Calculated properties

Calculations on an O atom (bonded to 2 In and 1 Ga; 3.80 Å from the defect) at an O vacancy with one H 3.9 Å away (charge -1; as H on metal; the missing O was bonded to 1 In, 2 Ga and 1 Zn; the metals nearest to the vacant site are Ga at 1.8 Å, In at 2.0 Å, In at 2.2 Å, Zn at 2.5 Å and In at 3.2 Å) in In-Ga-Zn oxide (amorphous, 1:2:1 metal atomic ratio) with HSE06 on r²SCAN geometries (remark: such values missed their lab check; a learned potential made the glass; the structure isn't a minimum in HSE06; metals trap two of the electrons, and in HSE06 such forms are almost never as stable as charge +1) yield a ¹⁷O C_Q of 4.41 MHz. With LDA, we obtain for oxygen-deficient ferroelectric o-phase ZrO2 (Pca2_1), uncompensated, O-site vacancy fraction 1.56% ((111) film, biaxial strain of 0%, Zr32O63 cell, uniform switching where the spacer layers take over the polar role and vice versa) (remark: not checked against measurements) a transition-state energy for polarization switching, relative to the initial polar state of 39.6 meV per formula unit, an end-point energy difference of the switching path (final minus initial) at fixed dopant arrangement of 6.1 meV per formula unit and a c-axis spontaneous polarization, half the polarization change on switching of 57.4 μC/cm². Calculations on the reaction NH2OH + GeH2(OH)(SiH3) → GeH2(OH)(ONH2) + SiH4 in aqueous solution (1 M undissociated species in pure water, implicit solvent only) with PBE0-D3(BJ)/SMD//B3LYP-D4 (remark: checked against only a few measurements) yield a Gibbs free energy of reaction at 25 °C of -11.9 kJ/mol. Calculations on an O atom (bonded to 1 H at 0.96 Å, 1 Zn at 2.11 Å and 2 In at 2.16 to 2.25 Å; bonded to the added H; 2.1 Å into the amorphous InGaZnO4 from the interface) at a Ga vacancy with added 3 H (charge 0; 3.0 Å into the amorphous InGaZnO4 from the interface) in a stack of all-amorphous SiO2-on-InGaZnO4 stack with HSE06 (remark: one small model of the interface; includes a wider rearrangement of the stack; an unsure alignment; atoms move off their sites) yield a q_O (IAO, ground state) of -0.83 e.